Calculated properties

Q: What does r2SCAN meta-GGA give for a Ga atom (bonded to 5 O; 2.34 Å from the defect) at an O vacancy holding two H (charge +2; as one H on metal and a hydroxyl; the missing O was bonded to 2 In, 1 Ga and 1 Zn; nearest metals In at 2.0 Å, Zn at 2.1 Å, Ga at 2.3 Å, In at 2.8 Å and Zn at 3.2 Å) in amorphous-phase InGaZnO4 (remark: not checked against measurements; a learned potential made the glass; without the cell's charged background, about 0.2 eV higher per unit of positive charge; with the core hole its sign may differ)?
A: The initial-state Ga 1s binding-energy shift (relative to its element's mean in the defect-free film) is 0.12 eV and the initial-state Ga 1s binding-energy shift (relative to the same atom without the defect) is 0.34 eV.